Computed values

CC(O)O on Ir(111) / rev-vdW-DF2 / shortest C–Ir bond length between adsorbate and surface: 1.97 angstrom / shortest O–Ir bond length between adsorbate and surface: 2.10 angstrom / d_C–C of the adsorbed species: 1.51 angstrom / maximum C–O bond distance in the adsorbate: 1.33 angstrom